DFT results

LiScSn2O6 (R3), +1.2% uniaxial strain along [0001] by rigid-ion Morse (force field) → lowest zone-centre optic mode frequency (negative when imaginary) 161.2 cm^-1
W₃Fe₅ (R32, no. 155) by PET-OMat-S (machine-learned potential) → shear modulus (VRH average) 79.41 GPa, polycrystalline Young's modulus (Hill) 212.3 GPa, single-crystal elastic constant C11 309.4 GPa, single-crystal elastic constant C12 139.4 GPa, single-crystal elastic constant C13 188.2 GPa, single-crystal elastic constant C33 309.6 GPa
GaAl₂Lu₂N₅ (R3̄m, no. 166), uniaxial strain ε = -2.4% along [11̄00] by DFT-r2SCAN → lowest zone-centre optic mode frequency (negative when imaginary) 61.25 cm^-1, average high-frequency dielectric constant 7.071, long-wavelength refractive index n∞ averaged over polarisation directions 2.659
RhNbBaAs₂ (I4̄m2, no. 119) by DFT-r2SCAN → density ρ 7.026 g/cm3, average nearest-neighbour interatomic distance 2.732 Å, a 4.099 Å, lattice constant c 13.59 Å, average distance from the Rh site to its 4 nearest neighbors 2.551 Å
ZrSe₂Br₂ (C2/m, no. 12) by rVV10 → hole effective mass (harmonic mean over directions) 1.400 m0, shear modulus (VRH average) 13.63 GPa, polycrystalline Young's modulus (Hill) 34.74 GPa, isotropic Poisson ratio (VRH) 0.274
Bi2S2Te (C2/m), -1.5% uniaxial strain along [100] by rev-vdW-DF2 → calculated energy gap 0.91 eV
Al₅ZrTi₂ (I4/mmm, no. 139) by EAM (force field) → single-crystal elastic constant C44 15.19 GPa, isotropic Poisson ratio (VRH) 0.419, vL (polycrystal) 4.960 km s⁻¹, aggregate shear-wave velocity VS 1.851 km s⁻¹, elastic Debye temperature θD 239.2 K
Cd₆Te₄SSe (Cm, no. 8) by DFT-PBEsol → formation enthalpy -0.45 eV/atom
AlGaAs₂ (Pmm2, no. 25), same cell size and shape as GaAlP₂ by DFT-HSE06 → calculated minimum direct band gap 1.822 eV
Ag₂ZnPt (P4mm, no. 99), same cell size and shape as PtAuAg₂ by DFT-HSE06 → mean density of states in a window of roughly ±0.2 eV centred on EF 0.246 states/eV per atom, avg. Fermi velocity vF 11.92 10⁵ m/s
wolframite-type scandium tantalate, uniaxial strain ε = +2% along [100] by optB88-vdW → calculated minimum direct band gap 4.100 eV
D019 Ir₃W by DFT-r2SCAN → mean density of states in a window of roughly ±0.4 eV centred on EF 0.537 states/eV per atom
V₂InLuO₈ (I4̄, no. 82) by r²SCAN+D3(BJ)-ATM → static dielectric constant 17.5
titanium monosilicide (TiSi) (Cmcm, no. 63) by CHGNet 0.3.0 (machine-learned potential) (remark: without LO-TO splitting) → highest Γ-point phonon frequency 364 cm^-1
In₄AlAsBi₄ (R3m, no. 160), same cell size and shape as In₄AlAsSb₄ by DFT (LDA) → calculated energy gap 0.00 eV
InAuMg₂ (Fm3̄m, no. 225) by DFT-PBEsol → mean density of states in a window of roughly ±0.2 eV centred on EF 0.319 states/eV per atom, single-crystal elastic constant C11 65.38 GPa, single-crystal elastic constant C12 66.12 GPa, single-crystal elastic constant C44 33.50 GPa, isotropically averaged Drude plasma energy 8.613 eV, ρ0λ averaged over transport directions 8.763 10⁻¹⁶ Ω m²